Simulation summary

According to RPBE against the same mixture, Fe₂B₃ (P6₃/mmc) (compare: mixture) has a RPBE formation energy with respect to the mixture of competing phases of 71 meV per atom.
According to RPBE against the same mixture, CaMoTeO6 (P-421m) (compare: mixture) has a RPBE formation energy with respect to the mixture of competing phases of 20 meV per atom.
At the RPBE against the same mixture level, YbMg(CO3)2 (R-3) (compare: mixture) shows a RPBE formation energy with respect to the mixture of competing phases of -23 meV per atom.
At the RPBE against the same mixture level, NbBe₂B₂ (I4/mmm) (compare: mixture) shows a RPBE formation energy with respect to the mixture of competing phases of 15 meV per atom.